First-principles data

| formula | symmetry | method | result | measured |
|---|---|---|---|---|
| CoFeSe₂ | P4̄m2 | r2SCAN+rVV10 shifted to the HSE06 gap | refractive index perpendicular to the c axis at 589 nm 4.87; refractive index n in the crystallographic c direction at λ = 589 nm 3.41 | - |
| Cl₂FTlV | P4/mmm | r2SCAN+U shifted to the HSE06 gap | refractive index perpendicular to the c axis at 589 nm 2.04; refractive index n in the crystallographic c direction at λ = 589 nm 2.00 | - |
| AlBHO₉P₂Rb | P2₁/c | r2SCAN shifted to the HSE06 gap | index of refraction along b at a wavelength of 589 nm 1.56; refractive index at 589 nm in a direction 49° from the a axis 1.56; RI at 589 nm (35° from the c axis) 1.57 | - |
| C₃₀H₄₀N₂O₂S₄ | P1̄ | r2SCAN+rVV10 shifted to the HSE06 gap | n (λ = 589 nm, E at 24° to b) 0.00; RI at 589 nm (42° from the c axis) 1.60; refractive index at 589 nm in a direction 28° from the a axis 2.05 | - |
| C₂H₈Br₂Si₂ | Pbca | r2SCAN+rVV10 shifted to the HSE06 gap | n (E ∥ a, λ = 589 nm) 1.68; index of refraction along b at a wavelength of 589 nm 1.74; refractive index n in the crystallographic c direction at λ = 589 nm 1.82 | - |
| F₅NaSn₂ | P4₂/nbc | r2SCAN shifted to the HSE06 gap | refractive index perpendicular to the c axis at 589 nm 1.73; refractive index n in the crystallographic c direction at λ = 589 nm 1.78 | - |
| C₁₄H₁₃BrO₄ | P1̄ | r2SCAN+rVV10 shifted to the HSE06 gap | 589 nm index of refraction with vibration direction approximately normal to (100) 1.61; n (λ = 589 nm, E at 48° to b) 1.77; RI at 589 nm (39° from the c axis) 2.11 | - |
| O₉Sr₄Ta₂ | P2₁/c | r2SCAN shifted to the HSE06 gap | n(589 nm) nearly ⊥ ab 1.96; refractive index at 589 nm in a direction 3° from the a axis 1.99; index of refraction along b at a wavelength of 589 nm 2.00 | - |
| h-BN | P63/mmc | r2SCAN+rVV10 shifted to the HSE06 gap | refractive index perpendicular to the c axis at 589 nm 2.12; refractive index n in the crystallographic c direction at λ = 589 nm 1.69 | refractive index = 2.13 (h-BN, in the basal plane, in the visible), refractive index = 1.65 (h-BN, along c, in the visible) |
| La₃O₈PuRb₃ | R3̄m | r2SCAN shifted to the HSE06 gap | refractive index perpendicular to the c axis at 589 nm 1.86; refractive index n in the crystallographic c direction at λ = 589 nm 1.73 | - |
| Sr3Co2TaO9 | C2 | r2SCAN+U shifted to the HSE06 gap | refractive index at 589 nm in a direction 29° from the a axis 1.84; index of refraction along b at a wavelength of 589 nm 2.90; RI at 589 nm (30° from the c axis) 3.19 | - |
| BiSF | P63mc | r2SCAN shifted to the HSE06 gap | refractive index perpendicular to the c axis at 589 nm 2.75; refractive index n in the crystallographic c direction at λ = 589 nm 2.94 | - |
| C₈H₁₄O₈ | P1̄ | r2SCAN+rVV10 shifted to the HSE06 gap | n (λ = 589 nm, E at 51° to b) 1.54; refractive index at 589 nm in a direction 11° from the a axis 1.56; RI at 589 nm (40° from the c axis) 1.63 | - |
| B₂GeO₈Sm₂ | Pbcn | r2SCAN shifted to the HSE06 gap | n (E ∥ a, λ = 589 nm) 1.88; index of refraction along b at a wavelength of 589 nm 1.84; refractive index n in the crystallographic c direction at λ = 589 nm 1.84 | - |
| Ba2CeInS5 | Cmc21 | r2SCAN+rVV10 shifted to the HSE06 gap | n (E ∥ a, λ = 589 nm) 2.28; index of refraction along b at a wavelength of 589 nm 2.22; refractive index n in the crystallographic c direction at λ = 589 nm 2.23 | - |
| Rb4BeH6 | Cm | r2SCAN shifted to the HSE06 gap | RI at 589 nm (13° from the c axis) 1.63; index of refraction along b at a wavelength of 589 nm 1.64; refractive index at 589 nm in a direction 16° from the a axis 1.65 | - |
| RbS₂SeSiTl | C2/m | r2SCAN+rVV10 shifted to the HSE06 gap | refractive index at 589 nm in a direction 20° from the a axis 2.33; index of refraction along b at a wavelength of 589 nm 2.41; RI at 589 nm (55° from the c axis) 2.48 | - |
| FeTaO4 | Cmm2 | r2SCAN+U shifted to the HSE06 gap | n (E ∥ a, λ = 589 nm) 2.36; index of refraction along b at a wavelength of 589 nm 2.26; refractive index n in the crystallographic c direction at λ = 589 nm 2.40 | - |
| vanadium pentoxide (V₂O₅) | C2/m | r2SCAN+rVV10 shifted to the HSE06 gap | index of refraction along b at a wavelength of 589 nm 2.32; RI at 589 nm (43° from the c axis) 2.35; refractive index at 589 nm in a direction 44° from the a axis 2.49 | V2O5 (Pmmn): refractive index = 2.42 |
| Cs₂MnO₈Sn₃ | R3m | r2SCAN+U shifted to the HSE06 gap | refractive index perpendicular to the c axis at 589 nm 1.84; refractive index n in the crystallographic c direction at λ = 589 nm 1.76 | - |
| AgCl₆NaPd | P4₂nm | r2SCAN shifted to the HSE06 gap | refractive index perpendicular to the c axis at 589 nm 2.78; refractive index n in the crystallographic c direction at λ = 589 nm 2.89 | - |
| CuScSnTe₃ | Cmcm | r2SCAN+rVV10 shifted to the HSE06 gap | n (E ∥ a, λ = 589 nm) 6.01; index of refraction along b at a wavelength of 589 nm 5.59; refractive index n in the crystallographic c direction at λ = 589 nm 5.27 | - |
| W2MoTe2Se4 | P3m1 | r2SCAN shifted to the HSE06 gap + SOC | refractive index perpendicular to the c axis at 589 nm 4.52; refractive index n in the crystallographic c direction at λ = 589 nm 3.46 | - |
| GeO₉Rb₂Si₃ | P6₃/m | r2SCAN shifted to the HSE06 gap | refractive index perpendicular to the c axis at 589 nm 1.64; refractive index n in the crystallographic c direction at λ = 589 nm 1.65 | - |